{"compound": "iron indium sulfide FeIn2S4", "space_group": "I-42m", "method": "r2SCAN+rVV10", "highest phonon frequency [cm-1]": 347, "highest longitudinal phonon frequency at gamma [cm-1]": 347, "mean phonon frequency [cm-1]": 202, "Debye temperature of the mean phonon frequency [K]": 388, "widest phonon gap [cm-1]": 50, "zero point energy [meV/atom]": 37.6}